First-principles data

The reaction O-H* + Hf(MeCp)2Me2 → O-Hf(MeCp)Me2* + MeCpH (Hf(MeCp)2Me2 = dimethylbis(methylcyclopentadienyl)hafnium) on amorphous SiO2 surface with an OH density of 4.1 nm⁻² (A = 1.45 nm², P = 10 Pa) was studied in transition-state theory on HSE06-D3(BJ)//r2SCAN+rVV10 (remark: r2SCAN+rVV10 missed its lab check on sticking probabilities; one patch of a glass that a learned potential made; the saddle may be that of another motion; the slab has a lower form; with estimated vibrations), where its log10 of the rate constant of the reaction from the adsorbed state in s⁻¹ (250 °C) equals -2.1.